Simulation summary

(10-10)-oriented 4H-SiC surface in P6$_{3}$mc, hydrogen-terminated film, 8.0 Å thick | PET-OMat-S (machine-learned potential) | surface energy relative to the bulk and H2 molecules -0.170 J/m²